Computed values

1. rutile TiO$_{2}$ (space group #136), osmium dopant on a titanium site ($\mathrm{Os_{Ti}}$), charge 0, S = 1, approximately D2h symmetry: DD-PBE0 on HSE06 geometries integrated spin density summed over all O sites 0.53 electrons, integrated spin density summed over all Os sites 1.37 electrons, integrated spin density summed over all Ti sites 0.10 electrons